First-principles data

Task: estimate the r2SCAN meta-GGA result for the (110) surface of rock-salt SrS in Fm-3m (4.2 Å film).
Answer: mean nearest-neighbour distance 2.812 angstrom, geometric slab thickness excluding atomic radii 2.011 angstrom and minimum interatomic distance 2.812 angstrom

Q: What does DFT (PBEsol) give for a (100)-oriented surface of orthorhombic TiSi in Cmmm, orthorhombic (slab thickness = 9.0 Å)?
A: The mean nearest-neighbour distance is 2.620 angstrom, the geometric slab thickness excluding atomic radii is 7.323 angstrom and the minimum interatomic distance is 2.592 angstrom.

Q: What does DFT (PBE) give for a (010)-oriented surface of monoclinic BiIn2Au3 in C2/m, monoclinic (slab thickness = 10.8 Å)?
A: The mean nearest-neighbour distance is 2.895 angstrom, the geometric slab thickness excluding atomic radii is 8.607 angstrom and the minimum interatomic distance is 2.854 angstrom.

Q: What does DFT (PBEsol) give for the (110) surface of Ta2O5 in Cmmm (7.4 Å film)?
A: The mean nearest-neighbour distance is 1.888 angstrom, the geometric slab thickness excluding atomic radii is 5.914 angstrom and the minimum interatomic distance is 1.834 angstrom.

Task: estimate the DFT (PBEsol) result for the (11-20) surface of AuInSe2 in R3m (4.3 Å film).
Answer: mean nearest-neighbour distance 2.509 angstrom, geometric slab thickness excluding atomic radii 3.114 angstrom and minimum interatomic distance 2.460 angstrom

Q: What does DFT-LDA give for a (001)-oriented surface of rutile HfO2 in P42/mnm, tetragonal (slab thickness = 4.8 Å)?
A: The mean nearest-neighbour distance is 1.972 angstrom, the geometric slab thickness excluding atomic radii is 3.043 angstrom and the minimum interatomic distance is 1.953 angstrom.

Task: estimate the DFT (PBE) result for a (10-10)-oriented surface of trigonal NbMnP2 in P-3m1, trigonal (slab thickness = 8.6 Å).
Answer: mean nearest-neighbour distance 2.387 angstrom, geometric slab thickness excluding atomic radii 7.924 angstrom and minimum interatomic distance 2.336 angstrom

Q: What does DFT (PBEsol) give for a (11-20)-oriented surface of rhombohedral SnPbSeTe in R3m, rhombohedral (slab thickness = 8.7 Å)?
A: The mean nearest-neighbour distance is 2.838 angstrom, the geometric slab thickness excluding atomic radii is 6.748 angstrom and the minimum interatomic distance is 2.752 angstrom.